r2SCAN+rVV10//rev-vdW-DF2 run on reaction Rh(acac)(CO)2* → Rh(acac)(CO)* + CO* on Rh(111) precovered with 10.2 O per nm², 1.57 nm² cell, acac: acetylacetonate (remark: the same calculation in rev-vdW-DF2 missed its lab check on clean surfaces' barriers; any barrier to entering the layer is left out; DFT didn't follow the whole path; the slab's lower magnetic state isn't used) finished: energy of the transition state relative to the gas-phase reactant = -1.22 eV